With DFT (r2SCAN), we obtain for a (110) thin film of Co1 Ga1 Mn1 Nb1 (≈10 Å thick, Co → Fe substitution at the outermost Co sites) an electronic DOS in a window of about ±0.2 eV centered on the Fermi energy of 0.638 states/eV per atom, an electron spin polarization in an energy window around EF of -10.42 % and a highest spin magnetic moment among all atomic sites of 3.565 Bohr magnetons.

Calculations on AuCu8 in I4/mmm with DFT (PBEsol) yield an electronic DOS in a window of about ±0.2 eV centered on the Fermi energy of 0.296 states/eV per atom, a G_VRH of 55.47 GPa, a Young's modulus E in the Hill approximation of 150.0 GPa, a single-crystal elastic constant C11 of 266.3 GPa, a single-crystal elastic constant C12 of 95.95 GPa and a single-crystal elastic constant C13 of 148.0 GPa.

With DFT (PBEsol), we obtain for the (11-20) facet of Mo3 Ta4 in No. 160 (4.5 Å thick) an electronic DOS in a window of about ±0.2 eV centered on the Fermi energy of 1.249 states/eV per atom.

With MVS, we obtain for B1 Ti1 in No. 62 an electronic DOS in a window of about ±0.2 eV centered on the Fermi energy of 0.441 states/eV per atom.

With r²SCAN+rVV10, we obtain for the (100) facet of Au3 Co1 Ni2 Sn6 in No. 12 (19.0 Å thick) an electronic DOS in a window of about ±0.2 eV centered on the Fermi energy of 0.549 states/eV per atom.

Calculations on a (100) film of RuCoNiAl (about 7 Å thick) with DFT (r2SCAN) yield an electronic DOS in a window of about ±0.2 eV centered on the Fermi energy of 0.617 states/eV per atom, an electron spin polarization in an energy window around EF of -20.77 % and a highest spin magnetic moment among all atomic sites of 1.858 Bohr magnetons.

Calculations on the (100) facet of B1 C1 Mo2 in No. 63 (7.7 Å thick) with DFT (r2SCAN) yield an electronic DOS in a window of about ±0.2 eV centered on the Fermi energy of 0.507 states/eV per atom.

Calculations on a (110) thin film of In1 La1 Mg1 Sr1 (thickness ≈ 14 Å) with vdW-DF2 yield an electronic DOS in a window of about ±0.2 eV centered on the Fermi energy of 0.972 states/eV per atom.

With DFT (PBEsol), we obtain for the (11-20) surface of CeGa2 in P6/mmm (8.4 Å film) an electronic DOS in a window of about ±0.2 eV centered on the Fermi energy of 2.987 states/eV per atom, an electron spin polarization in an energy window around EF of 64.34 % and a highest spin magnetic moment among all atomic sites of 0.791 Bohr magnetons.

Calculations on a (110) film of YbIr (about 12 Å thick) with DFT (r2SCAN) yield an electronic DOS in a window of about ±0.2 eV centered on the Fermi energy of 3.736 states/eV per atom.

With r²SCAN+rVV10, we obtain for V3Te2 in I4/mmm an electronic DOS in a window of about ±0.2 eV centered on the Fermi energy of 0.732 states/eV per atom.

Calculations on the (001) surface of TiPt in Pnma (10.9 Å film) with DFT (r2SCAN) yield an electronic DOS in a window of about ±0.2 eV centered on the Fermi energy of 0.745 states/eV per atom.

With DFT (PBEsol), we obtain for the (100) facet of Ir1 Pd3 in No. 139 (5.8 Å thick) an electronic DOS in a window of about ±0.2 eV centered on the Fermi energy of 1.861 states/eV per atom.

Calculations on Al3 Cu1 Ti4 in No. 160 with DFT (PBEsol) yield an electronic DOS in a window of about ±0.2 eV centered on the Fermi energy of 0.799 states/eV per atom.

With hybrid DFT (HSE06), we obtain for the (10-10) facet of Mg5 Zn1 in No. 155 (7.7 Å thick) an electronic DOS in a window of about ±0.2 eV centered on the Fermi energy of 0.366 states/eV per atom.

Calculations on the (010) facet of Co1 Si1 Zr1 in No. 62 (5.7 Å thick) with DFT (PBEsol) yield an electronic DOS in a window of about ±0.2 eV centered on the Fermi energy of 0.778 states/eV per atom.

With HSEsol, we obtain for a (11-20) film of ScPdSi (about 11 Å thick (on the ordered crystal's own axes), with Ag for the outermost Pd) an electronic DOS in a window of about ±0.2 eV centered on the Fermi energy of 0.365 states/eV per atom.

Calculations on a (110) film of CaMgAuIn (about 12 Å thick (on the ordered crystal's own axes), with Cd for the outermost In) with hybrid DFT (HSE06) (remark: doubtful) yield an electronic DOS in a window of about ±0.2 eV centered on the Fermi energy of 0.489 states/eV per atom.

Calculations on As2 Co2 Zr1 in No. 129 with DFT (PBEsol) yield an electronic DOS in a window of about ±0.2 eV centered on the Fermi energy of 0.440 states/eV per atom, an electron spin polarization in an energy window around EF of 11.16 % and a highest spin magnetic moment among all atomic sites of 0.624 Bohr magnetons.

With DFT (PBEsol), we obtain for a (100) film of Ru3CoAl4 (about 8 Å thick ({110} on the underlying cubic axes), with Si for the outermost Al) (remark: doubtful) an electronic DOS in a window of about ±0.2 eV centered on the Fermi energy of 0.605 states/eV per atom.

With vdW-DF3-opt1, we obtain for Ag4 Cu1 in No. 47 an electronic DOS in a window of about ±0.2 eV centered on the Fermi energy of 0.258 states/eV per atom.

With hybrid DFT (HSE06), we obtain for the (11-20) surface of MnFe2Co in P-6m2 (4.9 Å film) an electronic DOS in a window of about ±0.2 eV centered on the Fermi energy of 0.277 states/eV per atom, an electron spin polarization in an energy window around EF of 4.97 % and a highest spin magnetic moment among all atomic sites of 4.169 Bohr magnetons.

Calculations on the (100) facet of Hf8 Sn1 in No. 139 (14.2 Å thick) with vdW-DF-C09 yield an electronic DOS in a window of about ±0.2 eV centered on the Fermi energy of 1.101 states/eV per atom.

With DFT (PBEsol), we obtain for Ra2 Sn1 in No. 225 an electronic DOS in a window of about ±0.2 eV centered on the Fermi energy of 0.399 states/eV per atom and a mean Fermi speed of 1.941 10⁵ m/s.